| Formula | Symmetry | Case | Method | Remark | Result |
|---|---|---|---|---|---|
| Al(CH₃)₃(a) → Al(CH₃)₂(a) + CH₃(a) on chlorine-precovered molybdenum (110) at 5.3 Cl nm⁻² | - | supercell area of 1.12 nm² | harmonic transition-state theory on r2SCAN+rVV10//rev-vdW-DF2 | the same calculation in rev-vdW-DF2 missed its lab check on clean surfaces' barriers; an adsorbed state may be short-lived; the layer rearranges into a higher form than its reference, and a lower one may exist; may be too fast, as any rise to the separated fragments isn't counted | log10 of the forward rate constant in s⁻¹ at 200 °C 10.2; log10 of the forward rate constant in s⁻¹ at 300 °C 10.8; log10 of the forward rate constant in s⁻¹ at 400 °C 11.3 |
| α-Al2O3 | R-3c | Mo on Al's site, net spin 0 μB at charge -3 and 1 μB at charge -4, in a metastable form at charge -3 | HSE06 | a lower electronic state was found; an unsure charge correction; such values missed their lab check | luminescence band width at 0 K for capture of a hole by the defect with charge -4 0.69 eV |
| amorphous In-Ga mixed oxide with a molar In-to-Ga ratio of 1:5 | - | O atom (bonded to 1 In and 2 Ga; 3.43 Å from the defect) at interstitial H (charge +1; as a hydroxyl; nearest metals Ga at 2.3 Å, Ga at 2.5 Å, Ga at 2.5 Å, Ga at 2.7 Å and Ga at 3.2 Å) | r2SCAN | not checked against measurements; a learned potential made the glass; without the cell's charged background, about 0.2 eV higher per unit of positive charge; with the core hole its sign may differ | ΔEB(O 1s, initial state) with respect to the pristine-film O average -0.54 eV; initial-state ΔBE(O 1s) vs. the same atom without the defect 0.04 eV |
| CaMgSi₂O₆ in the amorphous state | - | reaction Mg-O + NH3 → Mg-NH2 + H-O of one molecule with one Mg-O bond, one 1.97 Å Mg–O bond selected for low product energy, attacked Mg with 4 O neighbours, leaving O with 1 Si and 2 Mg neighbours at 112° and 125° to the bond | transition-state theory on r2SCAN+rVV10 | not checked against measurements; a learned potential made the glass; other bonds change too; the search is unsure in glasses with a metal; the attacked bond doesn't fully break; no tunnelling or back reaction | log10(r/s⁻¹) for the per-bond rate r at 400 °C and an equilibrium gas pressure of 1 bar -3.2; log10(r/s⁻¹) for the per-bond rate r at 900 °C and an equilibrium gas pressure of 1 bar 0.4 |
| gas-phase reaction of cobalt acetylacetonate, Co(acac)2, with NH₂ to form Co(CH₃C(O)CHC(CH₂)O)(acac) and NH₃ | - | acac: acetylacetonate | ωB97M-V//ωB97X-D3(BJ) | this method missed its lab check on activation energies | activation enthalpy at 298 K (from separated reactants, quintet path) 27.1 kJ/mol |
| InGaZnO₄ in the amorphous state | - | reaction Zn-O + HCl → Zn-Cl + H-O of one molecule with one Zn-O bond, lowest obtained in a survey of bonds of the same type | r2SCAN on r2SCAN+rVV10 geometries | the same calculation in r2SCAN+rVV10 missed its lab check on reaction energies; a learned potential made the glass; the search is unsure in glasses with a metal; the attacked bond doesn't fully break | energy of the product minus that of the free molecule plus the empty glass -0.73 eV |
| Ru(tmm)(CO)3 adsorbed on Ru(10-15) precovered with 8.9 CO per nm² | - | 1.69 nm² cell, tmm: trimethylenemethane | optB88-vdW//rev-vdW-DF2 | the same calculation in rev-vdW-DF2 missed its lab check on clean surfaces; an adsorbed state may be short-lived; it may split as it lands | weakening of adsorption relative to the clean surface (positive if weaker) 2.06 eV |
| α-cristobalite SiO2(101) with 4.9 F per nm² | - | ligand transfer F* + AlCl(CH3)2 → CH3* + AlFCl(CH3), which hands CH3 to a top Si atom (originally bonded to 3 O and 1 F), 1.63 nm² cell | RPBE//r2SCAN+rVV10 | r2SCAN+rVV10 missed its lab check on barriers; a higher saddle may lie on the way | reverse barrier from the adsorbed products 1.60 eV |